DFT results

We ran r2SCAN meta-GGA on Ga$_6$AsSb$_5$ (Cm) (-0.5% equibiaxial strain in (001)) and found that its largest Ga–ligand distance in the first coordination shell is 2.672 angstrom and its strain perpendicular to the (001) plane is 0.249 %.
When Ga$_5$P$_2$AsSb$_2$ (Cm) (uniaxial strain ε = -3% along [001]) is calculated with DFT (PBEsol), the largest Ga–ligand distance in the first coordination shell is 2.631 angstrom and the average lateral strain is 0.633 %.